We ran rSCAN on TiAg2 (P6/mmm) and found that its theoretical E_g is 0.00 eV.